Simulation summary

Formula	Space group	Theory	Result
RbK2UF6	R3	r²SCAN+U	ΔH_f -3.33 eV atom⁻¹
PbInGaF₆	P312	hybrid DFT (HSE06)	theoretical minimum direct band gap 4.41 eV; theoretical energy gap including spin-orbit interaction 3.91 eV; theoretical spin-orbit-corrected direct band-gap energy 4.11 eV
Zr₃Mn₂Rh	P4/mmm	DFT (r2SCAN)	ΔH_f -0.29 eV atom⁻¹
CoPd2Te6	P-31m	r²SCAN+rVV10	mean atomic volume 23.8 Å³/atom